ordered Ba2Zn0.75Hg0.25O3 [#1] was studied in MACE-MPA-0 (machine-learned potential), where its energy of mixing from Ba2ZnO3 and Ba2HgO3 in the C2/c structure equals 6.240 meV/atom.

ordered Ba2Zn0.5Hg0.5O3 [#9] was studied in MACE-MPA-0 (machine-learned potential), where its energy of mixing from Ba2ZnO3 and Ba2HgO3 in the C2/c structure equals 10.12 meV/atom.